alpha-Al2O3 (R-3c), Ga on Al's site next to Zn on Al's site, charge 0, spin 1/2, about C1 symmetry, nucleus: Al with 6 O at 1.83 to 1.98 Å, 1.88 Å from the atom with the most spin by HSE06 hybrid DFT (remark: HSE06, which gave the structure, may spread the hole too far; the isotropic part lacks core polarization) => ²⁷Al principal hyperfine constant Aii (smallest in magnitude) -19.6 MHz, intermediate-magnitude principal component of A(²⁷Al) -22.7 MHz, aluminum-27 A-tensor principal value with the largest magnitude -23.4 MHz